transition-state theory on RPBE-D3(0) on r2SCAN+rVV10 geometries run on lone HCl molecule on substrate-free graphene with a C6 ring vacancy whose 6 perimeter carbon sites are occupied by oxygen (remark: not checked against measurements; rough, by a factor of ten or more; no tunnelling) finished: log10 of the through-sheet barrier-crossing rate (s⁻¹ per pore, from the gas phase at 1 bar, 25 °C) = -9.0, log10 of the through-sheet barrier-crossing rate (s⁻¹ per pore, from the gas phase at 1 bar, 400 °C) = -1.2
transition-state theory on RPBE-D3(0) on r2SCAN+rVV10 geometries run on individual CO molecule on an unsupported, one-atom-thick h-BN membrane perforated by removing one six-atom ring, with each of the 6 rim atoms bonded to one hydrogen atom (remark: not checked against measurements; rough, by a factor of ten or more; no tunnelling) finished: log10 of the through-sheet barrier-crossing rate (s⁻¹ per pore, from the gas phase at 1 bar, 25 °C) = -13.9, log10 of the through-sheet barrier-crossing rate (s⁻¹ per pore, from the gas phase at 1 bar, 400 °C) = -3.3